Simulation summary

Hf$_2$ZrRu$_3$Co$_3$Al$_3$ (Imm2) was studied in r2SCAN+rVV10, where its volume equals 14.2 Å³/atom.
Within EV93, CuAsSe$_2$ (100) (Pna2$_1$) (3.8 Å thick film) is found to have a computed band gap of 0.64 eV.
A neutral molybdenum vacancy defect (next to 2 S and 4 Se) in Mo$_3$VS$_6$Se$_2$ (Cm) (supercell size: 24 atoms, reference: pure elements) was studied in r²SCAN (remark: doubtful: it includes the strain energy of another functional's geometry), where its formation energy equals 5.48 eV.
Within LDA, Ga3B5N4As4 (Cm) (remark: doubtful) is found to have a density of states within about 0.4 eV of the Fermi level of 0.130 states/eV per atom.
Neutral titanium on the platinum site in TiPtCuAl (F-43m) (supercell size: 32 atoms, reference: pure elements) was studied in PET-OMat-S (machine-learned potential), where its formation energy equals 2.72 eV.
Within HSE06, AgCdInS$_3$ (010) (Cm) (6.1 Å thick film) is found to have a computed smallest direct gap of 2.243 eV.
Within SOGGA, neutral ruthenium on the niobium site in NbRuNiAl (I-4m2) (simulation box of 32 atoms) is found to have a density of states within about 0.4 eV of the Fermi level of 0.666 states/eV per atom.
Bismuth incorporated on the tellurium sublattice (site 1 of 2) in CsLaTe$_2$ (R3m) (substituted fraction x = 1/14) was studied in PBEsol, where its net spin moment of the cell equals 1 μB and its largest spin moment on one atom equals 0.371 μB.